## CsP₂BiSe₆ (#4)
PBE results
average Cs-site bond length (8 nearest neighbors): 3.854 Å